Calculated properties

Task: estimate the r²SCAN + spin-orbit coupling result for hole-type charge carriers in tetragonal BaZnAsF [P4/nmm] (remark: The undoped crystal's own electrons and holes change the coefficient by 10 μV/K or more up to 10¹⁸ per cm³ at 600 K and up to 10¹⁹ at 900 K, and the second set's often at heavier doping and lower temperature too. Those values, of which some even have their sign reversed, hang on the gap, and on giving electrons and holes the same relaxation time. r2SCAN usually makes a gap too narrow. HSE06 gives these bands a gap of 0.91 eV).
Answer: thermoelectric power (TEP) at room temperature with doping of 1e+18 per cubic centimetre 496 μV K⁻¹, thermoelectric power (TEP) at room temperature with doping of 1e+19 per cubic centimetre 300 μV K⁻¹, thermoelectric power (TEP) at room temperature with doping of 1e+20 per cubic centimetre 128 μV K⁻¹ and thermoelectric power (TEP) at room temperature with doping of 1e+21 per cubic centimetre 46 μV K⁻¹

Q: What does r²SCAN + spin-orbit coupling give for conduction electrons in orthorhombic Ca3Te2Se [Immm]?
A: The thermoelectric power (TEP) at room temperature with doping of 1e+18 per cubic centimetre is -490 μV K⁻¹, the thermoelectric power (TEP) at room temperature with doping of 1e+19 per cubic centimetre is -295 μV K⁻¹, the thermoelectric power (TEP) at room temperature with doping of 1e+20 per cubic centimetre is -122 μV K⁻¹ and the thermoelectric power (TEP) at room temperature with doping of 1e+21 per cubic centimetre is -29 μV K⁻¹.